Calculated properties

With HSE06, we obtain for Ti2N2O (Cmc2_1, No. 36) (remark: doubtful) a hole effective mass m_h* harmonically averaged over directions of 1.884 mₑ.

Calculations on MnCuZn6 (P4/mmm) (+2% biaxial strain in the (001) plane, other dimensions held) with r²SCAN+rVV10 yield a density of states N(E) averaged over approximately E_F ± 0.2 eV of 0.264 states/eV per atom, a DOS spin polarization near E_F of -25.52 %, a highest spin moment of any atom of 3.732 μB, a strain energy E_s of 7.401 meV per atom and a ⟨σ_∥⟩ (tension positive) of 4.171 GPa.

With r²SCAN, we obtain for Ta2NbAsP2 (Amm2, No. 38) (uniaxially strained by -2% along [001]) (remark: without LO-TO splitting) an ω_max(Γ) of 381 cm⁻¹.

With PBEsol+DMFT, we obtain for PdB2O4 (C2/c, No. 15) (constrained to the ZnB2O4 lattice) a computed E_g of 2.0 eV.